{"formula": "tetragonal Hf3Se2", "sg": "I4/mmm, tetragonal", "case": "2D form, 2 layers", "xc": "optB88-vdW", "calculated band gap Eg [eV]": 0.00}
{"formula": "monoclinic Hf5Ti3Mo6", "sg": "Pm, monoclinic", "xc": "HISS", "calculated band gap Eg [eV]": 0.00}
{"formula": "Nb2WSeS5", "sg": "Cm", "xc": "GFN1-xTB (tight binding)", "calculated band gap Eg [eV]": 0.00}
{"formula": "cubic YAgCuIn", "sg": "F-43m, cubic", "xc": "mTASK", "calculated band gap Eg [eV]": 0.00}
{"formula": "monoclinic Hf2VPtSe6Te2", "sg": "Pm, monoclinic", "xc": "HSE06+D3(BJ)", "calculated band gap Eg [eV]": 0.00}
{"formula": "orthorhombic Sc2PtNiZn4", "sg": "Amm2, orthorhombic", "xc": "r2SCAN+rVV10", "calculated band gap Eg [eV]": 0.00}
{"formula": "rhombohedral ZnSe(11-20) surface", "sg": "R3m, rhombohedral", "case": "8.0 Å film", "xc": "HSEsol", "calculated band gap Eg [eV]": 3.08, "measured": "bulk ZnSe (zincblende, F-43m): band gap 2.67 eV"}
{"formula": "tetragonal AuAg4", "sg": "I4/mmm, tetragonal", "xc": "MS0", "calculated band gap Eg [eV]": 0.00}
{"formula": "YSc4AlN6", "sg": "C2/m", "case": "(100) surface, 14.2 Å film", "xc": "mTASK", "remark": "doubtful: the cell's symmetry or starting geometry may have kept it from a lower structure", "calculated band gap Eg [eV]": 0.89}
{"formula": "FeCo2Pt", "case": "(100) film, about 7 Å thick, with Cu for the outermost Fe", "xc": "HISS", "calculated band gap Eg [eV]": 0.00}
{"formula": "CaLaCuGa", "sg": "F-43m", "case": "(110) surface, 10.2 Å film", "xc": "r²SCAN", "calculated band gap Eg [eV]": 0.00}
{"formula": "Ti3WRu2", "case": "film with its surfaces parallel to the (110) planes, about 9 Å thick, with Ir for the outermost Ru", "xc": "PBEsol+DMFT", "calculated band gap Eg [eV]": 0.00}
{"formula": "rhombohedral In2TeSe", "sg": "R-3m, rhombohedral", "xc": "HSE", "calculated band gap Eg [eV]": 0.00}
{"formula": "YScPt2", "sg": "Fm-3m", "case": "(110) surface, 7.1 Å film", "xc": "HSE", "calculated band gap Eg [eV]": 0.00}
{"formula": "Hf2NiZnN", "sg": "P4/nmm", "case": "(101) surface, 13.0 Å film", "xc": "HSE", "calculated band gap Eg [eV]": 0.00}
{"formula": "tetragonal SrTiIr(100) surface", "sg": "P4/nmm, tetragonal", "case": "10.7 Å film", "xc": "r²SCAN", "calculated band gap Eg [eV]": 0.00}